formula & space group & functional & V/N [Å³/atom] \\
\hline
CsLiHgSe2 & I-4m2 & GGA-PBEsol & 27 \\
Mg3Zn2STe4 & Cm & HSE06 & 29 \\